Simulation summary

At the r2SCAN on r2SCAN+rVV10 geometries level, a t-ZrO<sub>2</sub> (112) slab in vacuum (P42/nmc, 8 cation layers) (indices w.r.t. 3.6×3.6×5.2 Å cell, O swapped for 2 F on both sides, 3× per side per 37 Å²) (remark: not checked against measurements; it may have no barrier to the lower form; only metastable) shows a surface energy σ (mean of both faces, relative to the crystal and free HF and H2O at 0 K) of -1.28 J m-2, an E − E<sub>ref</sub> (ref.: bulk monoclinic P21/c with isolated HF and H<sub>2</sub>O at 0 K) of -290.5 meV per cation, a surface reaction energy for HF on the bare film, per O swapped for 2 F with H<sub>2</sub>O eliminated (negative if downhill) of -2.305 eV and an unsigned vacuum potential jump ΔV<sub>vac</sub> between opposite faces of 0.00 eV. At the LDA on r2SCAN+rVV10 geometries level, a free-standing HfO<sub>2</sub> slab (parent phase: polar orthorhombic Pca21, orientation: (101), cation layers: 12) (P along [001], double-sided H<sub>2</sub>O adsorption (3 per face) with 1 H⁺ removed at P+ and re-adsorbed at P−, all per 36 Å² cell) (remark: not checked against measurements) shows a surface energy σ (mean of both faces, relative to the crystal and free H2O at 0 K) of -0.44 J m-2, a relative energy (references: bulk monoclinic P21/c and free H<sub>2</sub>O, 0 K) of -35.4 meV per cation, a parent bulk phase energy with the monoclinic (P21/c) bulk set to zero of 48.6 meV per cation and a H<sub>2</sub>O adsorption energy per cell relative to the bare film (negative = favorable) of -12.745 eV. According to HSE06 on r2SCAN+rVV10 geometries, a free-standing (100) film of 4 cation layers cut from polar orthorhombic (Pca21) Hf0.5Zr0.5O2 (polar axis c, Hf and Zr in alternate planes, bare) (remark: not checked against measurements; it may have no barrier to the lower form; only metastable) has a surface energy σ (mean of both faces) of 1.41 J m-2, an energy with respect to the bulk monoclinic (P21/c) phase of 626.9 meV per cation and a vacuum level step across the film (positive-polarization side minus negative-polarization side) of -0.04 eV.